compound & space group & system & theory & remark & avg. 1NN radial relaxation around the defect (+ outward, − inward) [Å] & maximum change in position of a host atom [Å] \\
\hline
Ta$_{3}$Ru$_{2}$Al & P4/mmm & $\mathrm{Vac_{Al}}^{0}$, supercell of 24 atoms & r2SCAN meta-GGA & - & -0.004 & 0.065 \\
MgCd$_{3}$SeTe$_{3}$ & P3m1 & $\mathrm{Vac_{Cd}}^{0}$ (next to 1 Se and 3 Te), supercell of 32 atoms & r2SCAN meta-GGA & - & -0.190 & 0.193 \\
Sc$_{3}$Cu$_{2}$Al$_{7}$ & C2/m & $\mathrm{Vac_{Al}}^{0}$ (6-fold site), supercell of 36 atoms & r2SCAN meta-GGA & - & -0.132 & 0.159 \\
ZrTiSe$_{3}$Te & P3m1 & $\mathrm{Te_{Ti}}^{0}$, supercell of 54 atoms & r²SCAN+D3(BJ) & - & 0.171 & 0.236 \\
Y3PBi2 & P-3m1 & neutral P-on-Bi antisite, 24-atom cell & r2SCAN meta-GGA & - & -0.157 & 0.165 \\
Mg$_{3}$CdZn$_{2}$Te$_{6}$ & Cm & $\mathrm{Cd_{Mg}}^{0}$ (site 3 of 3), supercell of 36 atoms & r2SCAN meta-GGA & - & 0.040 & 0.041 \\
Y$_{5}$Bi$_{4}$S & I4/m & $\mathrm{S_{Bi}}^{0}$, supercell of 30 atoms & r2SCAN meta-GGA & - & -0.168 & 0.298 \\
YSc$_{2}$RhAl$_{3}$Si$_{2}$ & Amm2 & $\mathrm{Vac_{Si}}^{0}$, supercell of 36 atoms & r2SCAN meta-GGA & - & 0.005 & 0.055 \\
AlNbO$_{4}$ & P2$_{1}$2$_{1}$2 & $\mathrm{Vac_{O}}^{0}$ (next to 1 Al and 2 Nb), supercell of 24 atoms & HSE06 hybrid DFT & - & -0.015 & 0.183 \\
TaPt$_{3}$Se$_{8}$ & P$\bar{3}$m1 & $\mathrm{Vac_{Pt}}^{0}$ (site 1 of 2), supercell of 36 atoms & r²SCAN+D3(BJ) & - & 0.084 & 0.239 \\
Ag15In4Bi & P4/mmm & neutral In vacancy (site 1 of 2), 40-atom cell & r2SCAN meta-GGA & - & -0.054 & 0.163 \\
Sc$_{5}$Pd$_{2}$Au & I4/mcm & $\mathrm{Sc_{Au}}^{0}$, supercell of 32 atoms & r2SCAN meta-GGA & - & 0.160 & 0.219 \\
Zn$_{7}$S$_{6}$Te & R3m & $\mathrm{Vac_{S}}^{0}$ (site 4 of 6), supercell of 42 atoms & r2SCAN meta-GGA & - & -0.225 & 0.563 \\
ZrAuAl2 & P4/mmm & neutral Al vacancy, 32-atom cell & r2SCAN meta-GGA & - & -0.027 & 0.079 \\
Zr$_{2}$RhPt$_{3}$Si$_{4}$ & P$\bar{4}$m2 & $\mathrm{Vac_{Si}}^{0}$ (site 3 of 3), supercell of 40 atoms & r2SCAN meta-GGA & - & -0.034 & 0.099 \\
Ti$_{3}$Si$_{5}$C$_{8}$ & Pm & $\mathrm{Vac_{C}}^{0}$ (site 6 of 8), supercell of 32 atoms & r2SCAN meta-GGA & - & -0.086 & 0.114 \\
InGaAlN$_{3}$ & P6$_{3}$mc & $\mathrm{Vac_{N}}^{0}$ (next to 1 Ga and 3 In), supercell of 48 atoms & r2SCAN meta-GGA & - & -0.055 & 0.227 \\
Sr$_{3}$MgP & Pm$\bar{3}$m & $\mathrm{Mg_{Sr}}^{0}$, supercell of 40 atoms & r2SCAN meta-GGA & - & -0.296 & 0.296 \\
SnAs & I4mm & neutral As vacancy, 32-atom cell & r2SCAN meta-GGA & - & -0.132 & 0.672 \\
Sn$_{4}$GeSi$_{3}$ & R3m & $\mathrm{Vac_{Si}}^{0}$ (next to 3 Ge and 1 Si), supercell of 32 atoms & GGA-PBEsol & - & -0.376 & 0.819 \\
VPt$_{2}$Pd$_{6}$ & Fmmm & neutral vanadium-on-palladium antisite defect (next to 8 Pd, 3 Pt and 1 V), supercell of 27 atoms & r2SCAN meta-GGA & - & -0.039 & 0.102 \\
BaCuBi & P6$_{3}$/mmc & $\mathrm{Vac_{Cu}}^{0}$, supercell of 24 atoms & r2SCAN meta-GGA & - & -0.001 & 0.053 \\
Cd$_{2}$ZnS$_{2}$Se & Cm & $\mathrm{Cd_{Zn}}^{0}$ (site 1 of 2), supercell of 24 atoms & HSE06 hybrid DFT & - & 0.135 & 0.153 \\
Bi$_{2}$Sb$_{4}$Se$_{3}$Te$_{6}$ & P3m1 & $\mathrm{Vac_{Sb}}^{0}$ (site 2 of 4), supercell of 45 atoms & r²SCAN+D3(BJ) & - & 0.132 & 0.332 \\
K$_{4}$GaBr$_{5}$ & I4 & $\mathrm{Vac_{Br}}^{0}$ (6-fold site), supercell of 30 atoms & HSE06 hybrid DFT & - & -0.019 & 0.571 \\
Zn$_{3}$GaO$_{4}$ & I$\bar{4}$2m & $\mathrm{Ga_{Zn}}^{0}$ (site 2 of 2), supercell of 32 atoms & r2SCAN meta-GGA & - & -0.058 & 0.058 \\
TaSn2S3Se3 & P3m1 & neutral S-on-Se antisite (site 1 of 3), 36-atom cell & r²SCAN+D3(BJ) & - & -0.018 & 0.023 \\
SnGe$_{2}$Si$_{3}$N$_{8}$ & Imm2 & $\mathrm{Vac_{Si}}^{0}$ (4-fold site), supercell of 28 atoms & r2SCAN meta-GGA & doubtful: the cell, or its vacuum, may be too small for this result & 0.418 & 0.506 \\
Ba$_{5}$Al$_{6}$ & P$\bar{6}$m2 & $\mathrm{Al_{Ba}}^{0}$ (14-fold site), supercell of 33 atoms & r2SCAN meta-GGA & - & -0.135 & 0.578 \\
AuTeH & P$\bar{1}$ & $\mathrm{Vac_{Au}}^{0}$ (2-fold site), supercell of 36 atoms & rVV10 & - & -0.527 & 0.538 \\
Ti3IrO & I4/mcm & neutral O vacancy, 30-atom cell & r2SCAN meta-GGA & - & -0.020 & 0.025 \\
PbC$_{2}$N$_{2}$S$_{2}$ & C2/c & $\mathrm{N_{C}}^{0}$, supercell of 28 atoms & HSE06 hybrid DFT & - & 0.073 & 0.552 \\